Sn4SbAs2 (space group I-42m), Cd substituting for Sb, 1 in 5
functional: r²SCAN
lattice constant a: 5.754 Å
lattice constant c: 12.81 Å
mean distance from the doped site to its 4 nearest neighbours: 2.914 Å
change in volume per atom: -0.796 %